{"formula": "Pt2Cu", "sg": "Pnma", "xc": "r2SCAN+rVV10", "shear modulus [GPa]": 82, "Young's modulus [GPa]": 222}
{"formula": "Hf5In7Ga5Sn3", "sg": "F222", "xc": "DFT (LDA)", "shear modulus [GPa]": 62, "Young's modulus [GPa]": 155}
{"formula": "Ag2MnTeO6", "sg": "P-31c", "xc": "r2SCAN+U+rVV10", "shear modulus [GPa]": 20, "Young's modulus [GPa]": 57}
{"formula": "Pb4Pt3Sn5O24", "sg": "P2", "xc": "r2SCAN+rVV10", "shear modulus [GPa]": 66, "Young's modulus [GPa]": 177}